First-principles data

Ni1 O6 Pt1 Sr2 in R-3, neutral platinum-on-nickel antisite defect (Pt_Ni), 40 atoms/cell | r2SCAN meta-GGA | mean outward relaxation of the nearest neighbours around the defect 0.070 Å | largest host-atom relaxation distance 0.143 Å
Cl6 In1 K3 in R-3, neutral chlorine monovacancy (V_Cl), 30 atoms/cell | r2SCAN meta-GGA | mean outward relaxation of the nearest neighbours around the defect -0.303 Å | largest host-atom relaxation distance 1.369 Å
As4 Hf1 Ni2 Pd2 Ti1 Zr1 in Pm, neutral hafnium monovacancy (V_Hf), 44 atoms/cell | r2SCAN meta-GGA | mean outward relaxation of the nearest neighbours around the defect -0.014 Å | largest host-atom relaxation distance 0.116 Å
NaGdS2 in R-3m, neutral Na vacancy, 28-atom cell | GGA-PBEsol | mean outward relaxation of the nearest neighbours around the defect 0.053 Å | largest host-atom relaxation distance 0.054 Å
Y2ScZr3N6 in C2/m, neutral N vacancy (site 2 of 2), 36-atom cell | r2SCAN meta-GGA | mean outward relaxation of the nearest neighbours around the defect 0.080 Å | largest host-atom relaxation distance 0.121 Å
S7 Se1 V2 W2 in Cm, neutral tungsten monovacancy (v_W) (next to 5 S and 1 Se), 24 atoms/cell | r2SCAN+D3(BJ) | mean outward relaxation of the nearest neighbours around the defect 0.015 Å | largest host-atom relaxation distance 0.475 Å
Nb14 W1 Zn1 in P4/mmm, neutral niobium monovacancy (V_Nb) (site 4 of 5), 32 atoms/cell | r2SCAN meta-GGA | mean outward relaxation of the nearest neighbours around the defect -0.090 Å | largest host-atom relaxation distance 0.091 Å
Al1 Nb2 Ru6 Ti3 in Pmm2, neutral aluminum-on-niobium antisite defect (Al_Nb) (site 2 of 2), 24 atoms/cell | r2SCAN meta-GGA | mean outward relaxation of the nearest neighbours around the defect -0.002 Å | largest host-atom relaxation distance 0.087 Å